Relaxed structures from a DFT study of Pd at the Σ11 (332)[1-10] symmetric tilt grain boundary in fcc Cu

They can include metastable forms and reference structures, such as a clean host or a free molecule. Learned potentials proposed many of the starting structures, and made any amorphous part.

A periodic cell (Cu247Pd), relaxed in r2SCAN with the first 40 atoms held:
248
Lattice="10.1135 0 0 5.0567 11.8591 0 0 0 24.1077" pbc="T T T"
Cu 1.264 0.145 0.593
Cu 3.793 0.145 0.593
Cu 6.321 0.145 0.593
Cu 8.849 0.145 0.593
Cu 2.528 2.314 0.646
Cu 5.057 2.314 0.646
Cu 7.585 2.314 0.646
Cu 10.113 2.314 0.646
Cu 3.793 4.415 1.07
Cu 6.321 4.415 1.07
Cu 8.849 4.415 1.07
Cu 11.377 4.415 1.07
Cu 5.057 6.715 1.414
Cu 7.585 6.715 1.414
Cu 10.113 6.715 1.414
Cu 12.641 6.715 1.414
Cu 6.321 8.959 1.498
Cu 8.849 8.959 1.498
Cu 11.377 8.959 1.498
Cu 13.906 8.959 1.498
Cu 3.793 3.03 22.609
Cu 6.321 3.03 22.609
Cu 8.849 3.03 22.609
Cu 11.377 3.03 22.609
Cu 2.528 0.786 22.694
Cu 5.057 0.786 22.694
Cu 7.585 0.786 22.694
Cu 10.113 0.786 22.694
Cu 6.321 10.344 23.037
Cu 8.849 10.344 23.037
Cu 11.377 10.344 23.037
Cu 13.906 10.344 23.037
Cu 3.793 6.074 23.515
Cu 6.321 6.074 23.515
Cu 8.849 6.074 23.515
Cu 11.377 6.074 23.515
Cu 5.057 8.244 23.462
Cu 7.585 8.244 23.462
Cu 10.113 8.244 23.462
Cu 12.641 8.244 23.462
Cu 5.057 10.944 2.36
Cu 7.586 10.947 2.365
Cu 10.113 10.946 2.365
Cu 12.641 10.947 2.365
Cu 1.265 1.305 2.695
Cu 3.793 1.305 2.7
Cu 6.32 1.305 2.7
Cu 8.848 1.305 2.695
Cu 2.529 3.449 2.983
Cu 5.056 3.448 2.986
Cu 7.583 3.449 2.983
Cu 10.113 3.448 2.983
Cu 3.792 5.652 3.293
Cu 6.32 5.652 3.293
Cu 8.848 5.651 3.292
Cu 11.377 5.652 3.292
Cu 5.056 7.886 3.571
Cu 7.586 7.885 3.575
Cu 10.113 7.887 3.575
Cu 12.639 7.885 3.574
Cu 6.321 9.934 4.184
Cu 8.848 9.938 4.188
Cu 11.376 9.939 4.188
Cu 13.903 9.934 4.184
Cu 2.526 0.229 4.62
Cu 5.055 0.229 4.621
Cu 7.584 0.229 4.62
Cu 10.112 0.221 4.604
Cu 1.265 2.408 4.914
Cu 3.79 2.409 4.923
Cu 6.319 2.409 4.924
Cu 8.845 2.408 4.914
Cu 2.531 4.596 5.203
Cu 5.056 4.595 5.207
Cu 7.58 4.596 5.202
Cu 10.112 4.595 5.202
Cu 3.794 6.791 5.51
Cu 6.319 6.79 5.509
Cu 8.85 6.788 5.512
Cu 11.376 6.787 5.512
Cu 5.056 8.897 6.023
Cu 7.586 8.896 6.024
Cu 10.113 8.9 6.027
Cu 12.639 8.896 6.024
Cu 6.322 11 6.534
Cu 8.848 11.008 6.543
Cu 11.377 11.008 6.543
Cu 13.902 11 6.534
Cu 10.113 1.321 6.81
Cu 2.527 1.344 6.853
Cu 5.057 1.342 6.851
Cu 7.586 1.343 6.853
Cu 3.799 3.53 7.133
Cu 6.317 3.529 7.133
Cu 8.831 3.541 7.111
Cu 11.397 3.542 7.11
Cu 2.536 5.717 7.428
Cu 5.058 5.713 7.432
Cu 7.579 5.717 7.428
Cu 10.114 5.709 7.432
Cu 3.793 7.861 7.861
Cu 6.319 7.862 7.861
Cu 8.849 7.856 7.862
Cu 11.377 7.856 7.862
Cu 5.055 9.903 8.485
Cu 7.588 9.901 8.485
Cu 10.112 9.903 8.485
Cu 12.636 9.901 8.485
Cu 1.282 0.249 8.762
Cu 8.829 0.249 8.762
Cu 3.796 0.279 8.768
Cu 6.314 0.279 8.767
Cu 2.567 2.488 9.083
Cu 5.057 2.488 9.075
Cu 7.548 2.486 9.083
Pd 10.114 2.478 9.09
Cu 3.799 4.643 9.353
Cu 6.313 4.642 9.353
Cu 8.825 4.674 9.351
Cu 11.399 4.675 9.351
Cu 5.054 6.86 9.688
Cu 7.579 6.863 9.689
Cu 10.111 6.862 9.689
Cu 12.642 6.863 9.689
Cu 3.789 8.837 10.571
Cu 6.316 8.837 10.571
Cu 8.846 8.833 10.574
Cu 11.373 8.833 10.574
Cu 10.11 11.074 10.65
Cu 5.054 11.083 10.65
Cu 7.586 11.071 10.653
Cu 12.635 11.071 10.652
Cu 3.805 1.522 11.002
Cu 6.311 1.522 11.002
Cu 1.299 1.508 11.057
Cu 8.818 1.507 11.057
Cu 2.528 3.631 11.407
Cu 5.055 3.63 11.406
Cu 7.583 3.631 11.408
Cu 10.112 3.635 11.448
Cu 3.789 5.799 11.459
Cu 6.318 5.798 11.459
Cu 8.846 5.804 11.464
Cu 11.375 5.805 11.464
Cu 5.054 9.529 12.713
Cu 7.586 9.535 12.714
Cu 10.111 9.547 12.713
Cu 12.636 9.535 12.714
Cu 6.316 11.678 12.667
Cu 8.843 11.712 12.652
Cu 11.377 11.712 12.652
Cu 13.904 11.677 12.667
Cu 3.787 7.439 13.136
Cu 6.319 7.439 13.136
Cu 8.848 7.445 13.139
Cu 11.371 7.446 13.138
Cu 3.791 2.903 13.548
Cu 6.319 2.903 13.549
Cu 2.525 5.149 13.468
Cu 5.053 5.147 13.466
Cu 7.581 5.149 13.468
Cu 10.11 5.155 13.475
Cu 1.265 2.91 13.567
Cu 8.845 2.91 13.568
Cu 2.523 0.915 14.417
Cu 5.054 0.916 14.417
Cu 7.586 0.915 14.417
Cu 10.111 0.913 14.417
Cu 6.317 10.546 14.771
Cu 13.904 10.546 14.771
Cu 8.845 10.555 14.758
Cu 11.376 10.555 14.758
Cu 5.054 8.404 15.051
Cu 7.582 8.408 15.051
Cu 10.11 8.412 15.051
Cu 12.639 8.408 15.051
Cu 3.789 6.206 15.357
Cu 6.318 6.206 15.357
Cu 8.845 6.21 15.36
Cu 11.375 6.21 15.36
Cu 2.528 3.979 15.635
Cu 5.055 3.976 15.63
Cu 7.582 3.979 15.635
Cu 10.112 3.981 15.638
Cu 1.262 1.926 16.24
Cu 3.79 1.925 16.239
Cu 6.32 1.925 16.239
Cu 8.849 1.926 16.24
Cu 5.056 11.635 16.675
Cu 7.584 11.635 16.672
Cu 10.113 11.634 16.671
Cu 12.641 11.635 16.672
Cu 6.32 9.45 16.984
Cu 13.906 9.45 16.985
Cu 8.849 9.453 16.979
Cu 11.378 9.453 16.979
Cu 5.055 7.266 17.272
Cu 7.583 7.268 17.272
Cu 10.111 7.269 17.273
Cu 12.64 7.268 17.272
Cu 3.792 5.074 17.578
Cu 6.319 5.074 17.578
Cu 8.848 5.075 17.579
Cu 11.377 5.075 17.579
Cu 2.527 2.964 18.082
Cu 5.055 2.964 18.081
Cu 7.584 2.964 18.082
Cu 10.112 2.964 18.083
Cu 1.262 0.856 18.591
Cu 3.79 0.855 18.59
Cu 6.319 0.855 18.59
Cu 8.847 0.856 18.591
Cu 5.056 10.521 18.902
Cu 7.584 10.522 18.9
Cu 10.112 10.521 18.899
Cu 12.641 10.522 18.9
Cu 3.79 8.337 19.194
Cu 6.318 8.337 19.194
Cu 8.846 8.338 19.192
Cu 11.375 8.338 19.192
Cu 5.054 6.156 19.498
Cu 7.583 6.156 19.497
Cu 10.111 6.156 19.498
Cu 12.639 6.156 19.498
Cu 3.791 4.004 19.924
Cu 6.319 4.004 19.923
Cu 8.848 4.004 19.924
Cu 11.376 4.004 19.924
Cu 2.527 1.952 20.532
Cu 5.056 1.952 20.531
Cu 7.584 1.952 20.531
Cu 10.112 1.952 20.532
Cu 6.321 11.58 20.812
Cu 8.849 11.58 20.812
Cu 11.378 11.58 20.812
Cu 13.906 11.58 20.812
Cu 5.056 9.379 21.125
Cu 7.584 9.38 21.124
Cu 10.113 9.379 21.123
Cu 12.641 9.38 21.124
Cu 3.792 7.235 21.413
Cu 6.321 7.235 21.413
Cu 8.849 7.236 21.412
Cu 11.377 7.236 21.412
Cu 2.528 5.015 21.746
Cu 5.056 5.015 21.746
Cu 7.585 5.015 21.746
Cu 10.113 5.016 21.747

A slab (Cu247Pd), relaxed in r2SCAN with the first 40 atoms held:
248
Lattice="10.1135 0 0 5.0567 11.8591 0 0 0 36.2" pbc="T T F"
Cu 3.795 3.041 16.538
Cu 6.323 3.041 16.538
Cu 8.852 3.041 16.538
Cu 11.379 3.041 16.538
Cu 2.531 0.816 16.65
Cu 5.059 0.816 16.65
Cu 7.587 0.816 16.65
Cu 10.115 0.816 16.65
Cu 6.323 10.397 17.02
Cu 8.852 10.397 17.02
Cu 11.379 10.397 17.02
Cu 13.908 10.397 17.02
Cu 3.795 6.149 17.54
Cu 6.323 6.149 17.54
Cu 8.852 6.149 17.54
Cu 11.379 6.149 17.54
Cu 5.059 8.313 17.496
Cu 7.587 8.313 17.496
Cu 10.115 8.313 17.496
Cu 12.644 8.313 17.496
Cu 1.266 0.22 18.663
Cu 3.795 0.22 18.663
Cu 6.323 0.22 18.663
Cu 8.852 0.22 18.663
Cu 2.531 2.384 18.707
Cu 5.059 2.384 18.707
Cu 7.587 2.384 18.707
Cu 10.115 2.384 18.707
Cu 3.795 4.467 19.183
Cu 6.323 4.467 19.183
Cu 8.852 4.467 19.183
Cu 11.379 4.467 19.183
Cu 5.059 6.745 19.553
Cu 7.587 6.745 19.553
Cu 10.115 6.745 19.553
Cu 12.644 6.745 19.553
Cu 6.323 8.971 19.665
Cu 8.852 8.971 19.665
Cu 11.379 8.971 19.665
Cu 13.908 8.971 19.665
Cu 6.319 11.564 6.497
Cu 8.848 11.564 6.497
Cu 11.376 11.564 6.497
Cu 13.904 11.564 6.497
Cu 5.056 9.449 6.798
Cu 7.584 9.448 6.798
Cu 10.112 9.448 6.798
Cu 12.64 9.449 6.798
Cu 3.792 7.311 7.148
Cu 6.32 7.311 7.148
Cu 8.848 7.311 7.148
Cu 11.377 7.311 7.148
Cu 2.527 5.165 7.5
Cu 5.056 5.165 7.5
Cu 7.584 5.165 7.5
Cu 10.112 5.165 7.5
Cu 3.792 3.021 7.851
Cu 6.32 3.021 7.851
Cu 8.849 3.021 7.851
Cu 11.377 3.021 7.851
Cu 2.528 0.906 8.24
Cu 5.056 0.906 8.24
Cu 7.584 0.906 8.24
Cu 10.113 0.906 8.24
Cu 6.321 10.575 8.702
Cu 8.849 10.575 8.701
Cu 11.378 10.575 8.701
Cu 13.906 10.575 8.701
Cu 5.057 8.391 9.039
Cu 7.586 8.391 9.039
Cu 10.114 8.391 9.039
Cu 12.643 8.391 9.039
Cu 3.793 6.219 9.394
Cu 6.321 6.219 9.393
Cu 8.849 6.219 9.394
Cu 11.378 6.219 9.394
Cu 2.53 4.052 9.756
Cu 5.058 4.052 9.756
Cu 7.587 4.052 9.756
Cu 10.115 4.052 9.756
Cu 1.266 1.911 10.168
Cu 3.795 1.912 10.168
Cu 6.323 1.911 10.168
Cu 8.851 1.911 10.168
Cu 5.06 11.65 10.592
Cu 7.588 11.65 10.592
Cu 10.117 11.65 10.592
Cu 12.645 11.65 10.592
Cu 6.324 9.474 10.937
Cu 8.852 9.474 10.937
Cu 11.381 9.474 10.937
Cu 13.909 9.474 10.937
Cu 5.06 7.298 11.288
Cu 7.588 7.298 11.288
Cu 10.117 7.298 11.288
Cu 12.645 7.298 11.288
Cu 3.796 5.126 11.655
Cu 6.324 5.126 11.655
Cu 8.853 5.126 11.655
Cu 11.381 5.126 11.655
Cu 2.53 2.976 12.063
Cu 5.058 2.976 12.063
Cu 7.587 2.976 12.063
Cu 10.115 2.976 12.063
Cu 1.264 0.862 12.524
Cu 3.793 0.862 12.524
Cu 6.321 0.862 12.524
Cu 8.849 0.862 12.524
Cu 5.057 10.547 12.851
Cu 7.585 10.547 12.851
Cu 10.113 10.547 12.851
Cu 12.642 10.547 12.851
Cu 3.792 8.379 13.188
Cu 6.32 8.379 13.188
Cu 8.848 8.379 13.188
Cu 11.377 8.379 13.188
Cu 5.056 6.207 13.546
Cu 7.585 6.207 13.546
Cu 10.113 6.207 13.546
Cu 12.641 6.207 13.546
Cu 3.793 4.03 13.946
Cu 6.322 4.03 13.946
Cu 8.85 4.03 13.946
Cu 11.379 4.03 13.945
Cu 2.529 1.956 14.468
Cu 5.058 1.956 14.468
Cu 7.586 1.956 14.468
Cu 10.114 1.956 14.468
Cu 6.323 11.606 14.767
Cu 8.851 11.606 14.767
Cu 11.379 11.606 14.767
Cu 13.908 11.606 14.767
Cu 5.058 9.428 15.109
Cu 7.587 9.428 15.109
Cu 10.115 9.428 15.109
Cu 12.643 9.428 15.11
Cu 3.795 7.301 15.439
Cu 6.323 7.301 15.44
Cu 8.851 7.301 15.44
Cu 11.38 7.301 15.44
Cu 2.53 5.069 15.776
Cu 5.059 5.069 15.776
Cu 7.587 5.069 15.776
Cu 10.116 5.069 15.776
Cu 5.059 10.998 20.427
Cu 7.587 10.998 20.426
Cu 10.115 10.999 20.427
Cu 12.644 10.999 20.427
Cu 1.266 1.37 20.765
Cu 3.794 1.37 20.764
Cu 6.322 1.37 20.765
Cu 8.851 1.37 20.764
Cu 2.53 3.497 21.094
Cu 5.058 3.497 21.094
Cu 7.585 3.496 21.094
Cu 10.114 3.497 21.095
Cu 3.794 5.675 21.435
Cu 6.322 5.674 21.436
Cu 8.85 5.675 21.435
Cu 11.379 5.675 21.435
Cu 5.057 7.886 21.733
Cu 7.586 7.886 21.733
Cu 10.114 7.886 21.734
Cu 12.642 7.886 21.734
Cu 6.321 9.961 22.257
Cu 8.849 9.961 22.257
Cu 11.378 9.959 22.255
Cu 13.906 9.961 22.257
Cu 2.528 0.277 22.659
Cu 5.055 0.276 22.659
Cu 7.585 0.276 22.659
Cu 10.112 0.277 22.658
Cu 1.263 2.447 23.018
Cu 3.792 2.447 23.017
Cu 6.32 2.446 23.018
Cu 8.847 2.447 23.016
Cu 2.528 4.615 23.352
Cu 5.055 4.614 23.352
Cu 7.586 4.614 23.352
Cu 10.113 4.615 23.351
Cu 3.792 6.79 23.677
Cu 6.321 6.79 23.674
Cu 8.85 6.79 23.677
Cu 11.377 6.79 23.677
Cu 5.058 8.907 24.135
Cu 7.587 8.907 24.135
Cu 10.115 8.907 24.136
Cu 12.643 8.907 24.136
Cu 11.381 11.054 24.549
Cu 6.324 11.057 24.553
Cu 8.852 11.056 24.553
Cu 13.909 11.056 24.554
Cu 2.531 1.367 24.919
Cu 5.058 1.366 24.92
Cu 7.589 1.366 24.92
Cu 10.116 1.367 24.919
Cu 3.792 3.54 25.27
Cu 6.324 3.542 25.265
Cu 8.855 3.54 25.269
Cu 11.38 3.542 25.269
Cu 2.529 5.716 25.61
Cu 5.058 5.717 25.606
Cu 7.588 5.718 25.606
Cu 10.118 5.716 25.61
Cu 3.792 7.84 26.026
Cu 6.322 7.84 26.023
Cu 8.852 7.839 26.025
Cu 11.379 7.842 26.027
Cu 5.056 9.976 26.448
Cu 7.586 9.977 26.447
Cu 10.114 9.981 26.448
Cu 12.642 9.98 26.448
Cu 1.263 0.281 26.814
Cu 3.79 0.289 26.821
Cu 6.32 0.289 26.812
Cu 8.85 0.289 26.821
Cu 2.533 2.464 27.173
Cu 5.057 2.463 27.165
Cu 7.584 2.463 27.165
Cu 10.108 2.464 27.173
Cu 3.792 4.648 27.501
Cu 6.32 4.646 27.497
Cu 8.847 4.648 27.501
Cu 11.376 4.639 27.508
Cu 5.056 6.834 27.947
Cu 7.582 6.833 27.946
Cu 10.113 6.831 27.95
Cu 12.638 6.831 27.95
Cu 8.854 8.933 28.349
Cu 13.898 8.933 28.349
Cu 6.319 8.935 28.35
Cu 11.375 8.942 28.351
Cu 5.032 11.05 28.71
Cu 7.605 11.05 28.71
Cu 10.117 11.087 28.705
Cu 12.633 11.086 28.705
Cu 3.831 1.384 29.072
Cu 6.318 1.386 29.056
Cu 8.806 1.383 29.072
Pd 1.262 1.364 29.161
Cu 5.061 3.536 29.407
Cu 7.575 3.535 29.407
Cu 2.549 3.563 29.425
Cu 10.087 3.563 29.425
Cu 3.799 5.664 29.703
Cu 6.318 5.655 29.701
Cu 8.838 5.664 29.703
Cu 11.375 5.659 29.705

A slab (Cu247Pd), relaxed in r2SCAN with the first 40 atoms held:
248
Lattice="10.1135 0 0 5.0567 11.8591 0 0 0 36.2" pbc="T T F"
Cu 3.795 3.041 16.538
Cu 6.323 3.041 16.538
Cu 8.852 3.041 16.538
Cu 11.379 3.041 16.538
Cu 2.531 0.816 16.65
Cu 5.059 0.816 16.65
Cu 7.587 0.816 16.65
Cu 10.115 0.816 16.65
Cu 6.323 10.397 17.02
Cu 8.852 10.397 17.02
Cu 11.379 10.397 17.02
Cu 13.908 10.397 17.02
Cu 3.795 6.149 17.54
Cu 6.323 6.149 17.54
Cu 8.852 6.149 17.54
Cu 11.379 6.149 17.54
Cu 5.059 8.313 17.496
Cu 7.587 8.313 17.496
Cu 10.115 8.313 17.496
Cu 12.644 8.313 17.496
Cu 1.266 0.22 18.663
Cu 3.795 0.22 18.663
Cu 6.323 0.22 18.663
Cu 8.852 0.22 18.663
Cu 2.531 2.384 18.707
Cu 5.059 2.384 18.707
Cu 7.587 2.384 18.707
Cu 10.115 2.384 18.707
Cu 3.795 4.467 19.183
Cu 6.323 4.467 19.183
Cu 8.852 4.467 19.183
Cu 11.379 4.467 19.183
Cu 5.059 6.745 19.553
Cu 7.587 6.745 19.553
Cu 10.115 6.745 19.553
Cu 12.644 6.745 19.553
Cu 6.323 8.971 19.665
Cu 8.852 8.971 19.665
Cu 11.379 8.971 19.665
Cu 13.908 8.971 19.665
Cu 6.319 11.563 6.495
Cu 8.848 11.563 6.495
Cu 11.376 11.563 6.495
Cu 13.904 11.563 6.495
Cu 5.055 9.448 6.797
Cu 7.584 9.448 6.797
Cu 10.112 9.448 6.797
Cu 12.64 9.448 6.797
Cu 3.791 7.311 7.147
Cu 6.32 7.311 7.147
Cu 8.848 7.311 7.147
Cu 11.376 7.311 7.147
Cu 2.527 5.165 7.5
Cu 5.055 5.165 7.499
Cu 7.584 5.165 7.499
Cu 10.112 5.165 7.499
Cu 3.792 3.02 7.851
Cu 6.32 3.02 7.85
Cu 8.848 3.02 7.85
Cu 11.377 3.02 7.85
Cu 2.527 0.906 8.239
Cu 5.056 0.906 8.239
Cu 7.584 0.906 8.239
Cu 10.112 0.906 8.239
Cu 6.321 10.574 8.701
Cu 8.849 10.574 8.701
Cu 11.377 10.574 8.701
Cu 13.906 10.574 8.701
Cu 5.057 8.39 9.038
Cu 7.586 8.39 9.039
Cu 10.114 8.39 9.039
Cu 12.642 8.39 9.039
Cu 3.792 6.219 9.393
Cu 6.321 6.219 9.393
Cu 8.849 6.219 9.393
Cu 11.378 6.219 9.393
Cu 2.529 4.052 9.755
Cu 5.058 4.052 9.755
Cu 7.586 4.052 9.755
Cu 10.115 4.052 9.755
Cu 1.266 1.911 10.167
Cu 3.794 1.911 10.168
Cu 6.323 1.911 10.167
Cu 8.851 1.911 10.167
Cu 5.06 11.649 10.591
Cu 7.588 11.649 10.591
Cu 10.116 11.649 10.591
Cu 12.645 11.649 10.591
Cu 6.324 9.474 10.936
Cu 8.852 9.474 10.936
Cu 11.381 9.474 10.936
Cu 13.909 9.474 10.936
Cu 5.06 7.298 11.287
Cu 7.588 7.298 11.287
Cu 10.116 7.298 11.287
Cu 12.645 7.298 11.287
Cu 3.796 5.125 11.655
Cu 6.324 5.125 11.654
Cu 8.852 5.125 11.655
Cu 11.381 5.125 11.655
Cu 2.53 2.976 12.063
Cu 5.058 2.976 12.063
Cu 7.586 2.976 12.063
Cu 10.115 2.976 12.063
Cu 1.264 0.861 12.524
Cu 3.793 0.861 12.523
Cu 6.321 0.861 12.523
Cu 8.849 0.861 12.523
Cu 5.056 10.546 12.851
Cu 7.585 10.546 12.851
Cu 10.113 10.546 12.851
Cu 12.641 10.546 12.851
Cu 3.791 8.378 13.188
Cu 6.32 8.378 13.187
Cu 8.848 8.378 13.188
Cu 11.377 8.378 13.188
Cu 5.056 6.207 13.546
Cu 7.585 6.207 13.546
Cu 10.113 6.207 13.546
Cu 12.641 6.207 13.546
Cu 3.793 4.029 13.946
Cu 6.322 4.03 13.945
Cu 8.85 4.03 13.946
Cu 11.378 4.03 13.945
Cu 2.529 1.956 14.468
Cu 5.057 1.956 14.467
Cu 7.586 1.956 14.467
Cu 10.114 1.956 14.467
Cu 6.322 11.605 14.767
Cu 8.851 11.605 14.767
Cu 11.379 11.605 14.767
Cu 13.908 11.605 14.767
Cu 5.058 9.427 15.109
Cu 7.587 9.427 15.11
Cu 10.115 9.427 15.109
Cu 12.643 9.427 15.109
Cu 3.795 7.301 15.439
Cu 6.323 7.3 15.439
Cu 8.852 7.3 15.439
Cu 11.38 7.301 15.439
Cu 2.53 5.069 15.776
Cu 5.059 5.069 15.775
Cu 7.587 5.069 15.776
Cu 10.115 5.069 15.776
Cu 5.059 10.998 20.427
Cu 7.587 10.998 20.427
Cu 10.116 10.999 20.428
Cu 12.644 10.998 20.428
Cu 1.266 1.37 20.764
Cu 3.794 1.371 20.764
Cu 6.323 1.371 20.764
Cu 8.851 1.371 20.763
Cu 2.529 3.497 21.093
Cu 5.058 3.498 21.094
Cu 7.586 3.498 21.094
Cu 10.114 3.497 21.093
Cu 3.794 5.676 21.437
Cu 6.322 5.676 21.436
Cu 8.851 5.677 21.437
Cu 11.379 5.678 21.438
Cu 5.057 7.885 21.735
Cu 7.586 7.886 21.735
Cu 10.114 7.886 21.735
Cu 12.643 7.886 21.735
Cu 6.322 9.959 22.258
Cu 8.85 9.959 22.257
Cu 11.378 9.96 22.26
Cu 13.907 9.96 22.257
Cu 2.53 0.276 22.658
Cu 5.057 0.278 22.658
Cu 7.584 0.278 22.658
Cu 10.112 0.276 22.658
Cu 1.264 2.447 23.014
Cu 3.793 2.447 23.016
Cu 6.32 2.449 23.017
Cu 8.848 2.448 23.016
Cu 2.529 4.616 23.35
Cu 10.113 4.616 23.349
Cu 5.057 4.618 23.352
Cu 7.585 4.618 23.352
Cu 3.793 6.792 23.68
Cu 6.322 6.792 23.679
Cu 8.85 6.792 23.68
Cu 11.378 6.795 23.683
Cu 5.058 8.906 24.14
Cu 7.588 8.906 24.14
Cu 10.115 8.906 24.141
Cu 12.644 8.907 24.142
Cu 6.324 11.056 24.547
Cu 8.856 11.054 24.552
Cu 11.381 11.055 24.552
Cu 13.906 11.054 24.552
Cu 2.532 1.368 24.914
Cu 5.063 1.367 24.919
Cu 7.586 1.367 24.919
Cu 10.116 1.368 24.914
Cu 3.797 3.542 25.264
Cu 6.324 3.546 25.268
Cu 8.851 3.542 25.265
Cu 11.38 3.543 25.262
Cu 2.533 5.716 25.606
Cu 5.06 5.721 25.612
Cu 7.587 5.721 25.613
Cu 10.115 5.717 25.606
Cu 3.796 7.843 26.036
Cu 6.322 7.844 26.033
Cu 8.849 7.843 26.036
Cu 11.379 7.84 26.038
Cu 5.058 9.986 26.446
Cu 7.586 9.986 26.446
Cu 10.111 9.985 26.456
Cu 12.646 9.986 26.456
Cu 1.264 0.293 26.808
Cu 3.792 0.293 26.812
Cu 6.32 0.285 26.822
Cu 8.849 0.293 26.812
Cu 2.528 2.463 27.162
Cu 5.058 2.46 27.166
Cu 7.583 2.46 27.166
Cu 10.114 2.463 27.162
Cu 3.797 4.635 27.501
Cu 6.32 4.643 27.505
Cu 8.842 4.635 27.5
Cu 11.377 4.638 27.499
Cu 10.086 6.792 27.943
Cu 12.666 6.792 27.943
Cu 5.061 6.831 27.962
Cu 7.577 6.83 27.962
Cu 6.32 8.954 28.349
Cu 8.809 8.949 28.364
Cu 3.83 8.95 28.364
Pd 11.376 8.934 28.469
Cu 5.061 11.106 28.706
Cu 7.576 11.105 28.706
Cu 10.088 11.133 28.728
Cu 12.663 11.134 28.728
Cu 1.262 1.393 29.056
Cu 3.782 1.399 29.059
Cu 6.319 1.394 29.063
Cu 8.856 1.399 29.059
Cu 2.523 3.532 29.407
Cu 5.054 3.523 29.411
Cu 7.583 3.523 29.411
Cu 10.114 3.532 29.407
Cu 3.797 5.634 29.713
Cu 6.319 5.635 29.713
Cu 8.841 5.634 29.713
Cu 11.375 5.655 29.705
